r2SCAN run on Ca3Mg2In2 (Immm), (010) surface, 10.0 Å film finished: DOS near E_F (about ±0.2 eV) = 0.786 states/eV per atom
LDA (VWN) run on Au (No. 229) finished: DOS near E_F (about ±0.2 eV) = 0.287 states/eV per atom, average band velocity magnitude at E_F = 13.78 10⁵ m/s
WC run on GeMn₂Ta (No. 225), (110) surface plane, 8.3 Å slab finished: DOS near E_F (about ±0.2 eV) = 0.881 states/eV per atom, spin polarisation near the Fermi level = -8.05 %, largest single-site spin moment (m_max) = 3.098 μ_B
BLYP run on Ag₃Te₂ (No. 113), (001) surface plane, 20.5 Å slab finished: DOS near E_F (about ±0.2 eV) = 0.730 states/eV per atom
HSEsol run on Ru₅Sc₄Zr (No. 123), (101) surface plane, 12.5 Å slab finished: DOS near E_F (about ±0.2 eV) = 0.536 states/eV per atom
r2SCAN run on Sb₂TeY₃ (No. 164) finished: DOS near E_F (about ±0.2 eV) = 0.301 states/eV per atom
HSE06 run on Ag5Se2S (Imm2), (100) surface, 8.8 Å film finished: DOS near E_F (about ±0.2 eV) = 0.291 states/eV per atom
PBEsol run on Hf₂N₃NbZr (No. 160) finished: DOS near E_F (about ±0.2 eV) = 0.463 states/eV per atom